Computed values

When an O atom (bonded to 1 In and 2 Ga; 3.79 Å from the defect) at an O vacancy holding one H (charge +1; as H on metal; the missing O was bonded to 2 In, 1 Ga and 1 Zn; nearest metals Ga at 1.7 Å, Zn at 2.0 Å, In at 2.6 Å, In at 2.9 Å and Ga at 3.2 Å) in reduced-density amorphous InGaZnO₄ (ρ = 5.53 g cm⁻³) is calculated with HSE06 on r2SCAN geometries (remark: such values missed their lab check; a learned potential made the glass), the quadrupole coupling C_Q of ¹⁷O is 5.72 MHz.